BiAlTeO6 (P312), (10-11) surface by r2SCAN+rVV10 (remark: may be polar) => E_surf 1.4 J m-2
CoTmGe (Pnma), (301) face, without spin polarization by PBEsol => E_surf 1.7 J m-2
HfZr3O (R3) by r2SCAN+rVV10 => crystal density 8.30 g/cm^3, formation energy with respect to competing phases 3 meV/atom, atomization energy per atom 6.74 eV atom⁻¹, DOS at the Fermi level 0.30 per eV per atom
CuCd2GaTe4 (I-4) by r2SCAN+rVV10 => shear elastic modulus 19 GPa, tensile modulus 51 GPa
ordered In0.5Al0.5O (R-3m) by PBEsol => shear elastic modulus 95 GPa, tensile modulus 238 GPa
Be4MgTe5 (P3m1), (11-20) face by r2SCAN+rVV10 => E_surf 0.4 J m-2
ZnPb15Te16 (R3m) by HSEsol => volume 33 Å³ per atom
ScAsS (P4/nmm), (101) face by r2SCAN => workfunction 5.2 eV
Y4Ni2C5 (Pmm2) by r2SCAN => γ (most stable face and termination, C-rich limit) 1.41 J m-2
In2SiTe (I-42d), (102) surface by r2SCAN+rVV10 => E_surf 0.7 J m-2
Rb4PrBi(IO3)10 (C2) by r2SCAN => K0 30 GPa
Ni3Mg2Si Laves phase by r2SCAN+rVV10 => heat of formation -0.4 eV atom⁻¹
wurtzite InSb, Ca substitutional on In by the study of a defect (r2SCAN+rVV10, against HSE06's band edges) => E_f(defect) at EF = (EV + EC)/2 for the most favorable chemical potentials 1.54 eV
Nb5Mg2O9 (P4/mmm) by r2SCAN => net magnetic moment μ 0.0 μ_B/atom
Ti3CrTe8 (C2/m) by r2SCAN+rVV10 => heat of formation -0.7 eV atom⁻¹
YLiRb2I6 (Fm-3m) by DD-r2SCANH with spin-orbit coupling => calculated electronic band gap 5.0 eV
Mg3NiO4 (R-3m) by r2SCAN+U => crystal density 4.39 g/cm^3, formation energy with respect to competing phases 12 meV/atom
PdGe64 (R-3m), interstitial F by the study of a defect (r2SCAN, against HSE06's band edges) => E_f(defect) at EF = (EV + EC)/2 for the most favorable chemical potentials 1.09 eV, interstitial formation energy at mid-gap (elemental reference) -2.19 eV
α-Hg (R-3m), (0001) surface by r2SCAN+rVV10 => E_surf 0.6 J m-2
CaVSiO5 (P21/c) by harmonic phonons (r2SCAN+U, with PBEsol+U's Born charges) => minimum Γ-point optical phonon frequency using r2SCAN with a Hubbard U correction (imaginary modes negative) 75 cm⁻¹, highest Γ-point phonon frequency without LO-TO splitting (r2SCAN+U) 1012 cm⁻¹, lowest phonon frequency at cell-doubling wave vectors (r2SCAN+U, negative if imaginary) 50 cm⁻¹, lowest phonon frequency ω_min in r2SCAN+U (negative if imaginary, otherwise set to 0) 0 cm⁻¹, maximum phonon frequency (r2SCAN+U) 1024 cm⁻¹, ⟨ωph⟩ (r2SCAN+U) 441 cm⁻¹
LiC5O4NH8 (P1) by G0W0 from r2SCAN => calculated Eg^G₀W₀ 8.85 eV
SmI3O9 (P2_1/c) by r2SCAN => shear elastic modulus 20 GPa, tensile modulus 50 GPa
TaY3O7 (C222_1) by r2SCAN => net magnetic moment μ 0.0 μ_B/atom
CrPd6Te2 (I-4m2) by r2SCAN => crystal density 9.12 g/cm^3, formation energy with respect to competing phases 75 meV/atom, atomization energy per atom 3.84 eV atom⁻¹, DOS at the Fermi level 0.81 per eV per atom
Pd2NiTe2 (Ibam) by r2SCAN+rVV10 => calculated electronic band gap 0.0 eV
Pb3La5 (P6_3/mcm), (10-10) face by LDA => E_surf 0.9 J m-2
Al2SiTe (I-42d) by a search for surface states (r2SCAN+rVV10) (remark: may differ on a face or cut of like energy) => calculated in-gap extent of unoccupied surface states below the bulk CBM 0.38 eV, calculated extent of occupied surface states into the band gap 0.01 eV, calculated total in-gap energy width of surface states 0.39 eV
TaThN3 (Pnma) by r2SCAN => crystal density 11.54 g/cm^3, formation energy with respect to competing phases -174 meV/atom, atomization energy per atom 7.36 eV atom⁻¹
tetragonal SiS2 (I-42d), Ga on Si's site by r2SCAN, against HSE06's band edges => acceptor level above the VBM 0.95 eV, deepest defect level measured from the nearest band edge 0.95 eV
GaInAg2Te4 (I-4) by HSE06+D3 => volume 31 Å³ per atom
Al3Ag2 (Immm) by r2SCAN => calculated electronic band gap 0.0 eV
NiCaAs2 (Cmcm), (001) face by the study of adsorption in BEEF-vdW (on RPBE's structures) => BEEF-vdW error estimate for E_ads(H) 0.09 eV, BEEF-vdW error estimate for E_ads(S) 0.17 eV, Bayesian error estimate (BEEF-vdW) for the difference in hydrogen and sulfur adsorption energies 0.17 eV